Computed values

InGaZnO$_{4}$ (amorphous), Zn atom (bonded to 4 O; 3.48 Å from the defect) at an O vacancy (charge +2; the missing O was bonded to 1 Ga and 2 Zn; nearest metals Zn at 2.3 Å, Zn at 3.0 Å, Ga at 3.4 Å, Zn at 3.5 Å and Ga at 3.6 Å)
functional: r²SCAN
remark: not checked against measurements; a learned potential made the glass; includes a lasting rearrangement of the glass; without the cell's charged background, about 0.2 eV higher per unit of positive charge; with the core hole its sign may differ
initial-state Zn 1s binding-energy shift (relative to its element's mean in the defect-free film): -0.24 eV
initial-state Zn 1s binding-energy shift (relative to the same atom without the defect): -0.51 eV